DFT results

According to LAK on r2SCAN geometries, a Zn atom (neighbours O at 1.94, 1.95, 2.05, 2.18 and 2.36 Å; nearest metal Zn at 2.74 Å; 4.52 Å from the defect) at interstitial H (charge 0; as H on metal; nearest metals Zn at 1.7 Å, Zn at 1.7 Å, Zn at 2.6 Å, Zn at 2.7 Å and Zn at 3.0 Å) in amorphous InGaZnO4 (cooled at 270 K/ps) (remark: a learned potential made the glass; this form is never the stable one in HSE06) has a s-channel spin population in the atom's projector augmented-wave sphere of -0.003 electrons, a p spin population ρp inside the atom's PAW sphere of 0.004 electrons and a local d spin magnetization in the PAW sphere of 0.017 electrons. At the r²SCAN level, an O atom (neighbours Ga at 1.82 Å (which has 3 O), Ga at 1.85 Å (4 O), In at 2.28 Å (5 O); 3.26 Å from the defect) at an O vacancy (charge +1; the missing O was bonded to 1 Ga and 3 Zn; nearest metals Ga at 1.8 Å, Zn at 1.9 Å, Zn at 2.3 Å, Zn at 2.7 Å and Zn at 3.0 Å) in amorphous In-Ga-Zn-O (In:Ga:Zn = 1:3:6) (remark: a learned potential made the glass; this form is never the stable one in HSE06) shows a s-channel spin population in the atom's projector augmented-wave sphere of 0.003 electrons and a p spin population ρp inside the atom's PAW sphere of 0.041 electrons. At the r²SCAN level, an In atom (neighbours O at 2.10, 2.11, 2.21, 2.23, 2.36 and 2.46 Å; nearest metal Ga at 3.15 Å; 4.54 Å from the defect) at an O vacancy (charge +1; the missing O was bonded to 1 In and 2 Ga; nearest metals Ga at 1.7 Å, In at 2.1 Å, Ga at 2.5 Å, In at 3.1 Å and Ga at 3.6 Å) in amorphous InGaO_x (In/Ga = 1/2) (remark: a learned potential made the glass; this form is never the stable one in HSE06) shows a s-channel spin population in the atom's projector augmented-wave sphere of 0.001 electrons, a p spin population ρp inside the atom's PAW sphere of 0.000 electrons and a local d spin magnetization in the PAW sphere of 0.000 electrons. According to r²SCAN, a Ga atom (neighbours O at 1.79, 1.83 and 1.86 Å; nearest metal Zn at 2.69 Å; 1.68 Å from the defect) with the most spin in its sphere at an O vacancy (charge +1; the missing O was bonded to 2 Ga and 1 Zn; nearest metals Ga at 1.7 Å, Ga at 1.9 Å, Zn at 2.6 Å, Zn at 2.8 Å and Ga at 3.3 Å) in amorphous GaZnO_x (Ga/Zn = 1/1) (remark: a learned potential made the glass; it may ionize in a larger cell; this form is never the stable one in HSE06) has a s-channel spin population in the atom's projector augmented-wave sphere of 0.073 electrons, a p spin population ρp inside the atom's PAW sphere of 0.080 electrons and a local d spin magnetization in the PAW sphere of 0.011 electrons.